Calculated properties

B3LYP-D4/C-PCM with 12 explicit outer waters run on [Zr(NH2O)(OH)(H2O)5]2+ in water, dodecahedral, singlet, ligand bound by 1 O on N and 1 amine N; ligand, in any protonation state: hydroxylamine finished: mean bond length from Zr to the ligand's O on N = 2.081 Å, ⟨r(Zr–N_amine)⟩ = 2.254 Å, ⟨r(Zr–OOH)⟩ = 2.038 Å, ⟨r(Zr–OH2)⟩ = 2.281 Å, number of H-bonds donated by the solute to the outer waters = 9, count of accepted hydrogen bonds from outer-sphere water = 2